DFT results

With r²SCAN, we obtain for ScHfB4 (space group Immm) an imaginary part of the interband dielectric function at 3 eV of 14 and an imaginary part of the interband dielectric function at 5 eV of 7.0.
Calculations on cubic Sr4As2Se (space group Fd-3m, no. 227) with r2SCAN+rVV10 yield a mean Bader basin volume V_Bader of Sr of 24.1 Å^3, a mean Bader basin volume V_Bader of As of 53.8 Å^3 and a mean Bader basin volume V_Bader of Se of 65.1 Å^3.
With r2SCAN+rVV10, we obtain for Tl2UPuS4 (space group P2/m) a calculated fundamental gap including spin–orbit effects of 0.00 eV.
Calculations on triclinic C16H28Mg3N2O24 (space group P-1, no. 2) with r2SCAN+rVV10 yield an electron effective mass along [001] of 2.0 m₀.
Calculations on Y7Cu3 (space group P63mc) with r²SCAN yield a volume magnetization μ0M of 0.10 T and a degree of spin polarisation at the Fermi energy of -12 %.
With r²SCAN, we obtain for W2Ga2Al7 (space group C2/m) a compression modulus of 122 GPa.
Calculations on AgSeO4 (space group C2/c) with r²SCAN yield a volume magnetization μ0M of 0.13 T.
With r²SCAN, we obtain for Zr2GeC MAX phase (space group P6_3/mmc, no. 194) a ΔHf of -0.90 eV/atom.
With r²SCAN, we obtain for tetragonal TiIrPtZn (space group I-4m2, no. 119) an unscreened free-carrier plasma energy ħω_p of 5.25 eV, a minimum principal-axis bare plasma energy ħω_p,min of 2.91 eV, an energy of the lowest-lying plasmon of 13.66 eV, an opaque-surface solar absorptance α_sol of 43 %, a visible light transmittance of a 10 nm film of 15 % and a spectral width of the indefinite-permittivity range of 0.84 eV.
With r²SCAN, we obtain for orthorhombic Sr2CaCu4O8 (space group Cmmm, no. 65) a Cu 3d electron count per atom (filled states) of 9.1, a centre of gravity of the occupied Cu 3d states with respect to the Fermi energy of -3.02 eV, an O 2p electron count per atom (filled states) of 5.2 and a centre of gravity of the occupied O 2p states with respect to the Fermi energy of -3.09 eV.
With r²SCAN, we obtain for tetragonal HfIr3Al2 (space group P4/mmm, no. 123) a Fermi-level density of states of 0.23 per eV per atom.
With r²SCAN, we obtain for Sr2Zn3F10 (space group C2/m) an electron effective mass of 0.52 m₀.